Calculated properties

r²SCAN predicts that NiAu5In4 (C2/m) has a shortest distance between two atoms of 2.637 Å.

r²SCAN gives Pt₅Cu₇ (C2/m, No. 12) a shortest distance between two atoms of 2.582 Å.